{"compound": "zinc-blende gallium(III) arsenide", "space_group": "F-43m, No. 216", "system": "N–H defect pair (N_As–H_i), charge 0, spin 1/2, about C3v symmetry, nucleus: As with 4 Ga at 2.45 to 2.46 Å, 10.3 Å from the atom with the most spin, mean of 3 alike", "method": "HSE06 hybrid DFT", "remark": "the isotropic part lacks core polarization; in a test radical the isotropic part was over 25% off the all-electron value", "principal HFCC A(⁷⁵As), smallest in magnitude [MHz]": 6.04, "principal HFCC A(⁷⁵As), intermediate in magnitude [MHz]": 6.28, "largest-magnitude principal value of the ⁷⁵As hyperfine tensor [MHz]": 6.85}